Crystal  Case  Method  Remark  ¹¹B isotropic HFCC [MHz]  Axial part b of the boron-11 hyperfine tensor (where A∥ = a + 2b) [MHz]
cubic boron nitride  Si_B-V_N, charge -1, spin 1/2, about C1 symmetry, nucleus: B with 4 N at 1.55 to 1.57 Å, 2.48 Å from the atom with the most spin  HSE06 hybrid DFT  in a test radical the isotropic part was over 25% off the all-electron value  13.2  1.90